Formula & Space group & Method & K0 [GPa] \\
\hline
Ag₃NbS₃Se & R3m & PET-OMat-S (machine-learned potential) & 24 \\
AuSn₂Zr & P4/mmm & PET-MAD-S 1.6 (machine-learned potential) & 93 \\
TaW₅ & Cmmm & HSE & 310 \\
CaMg & Cmmm & GGA-PBEsol & 27 \\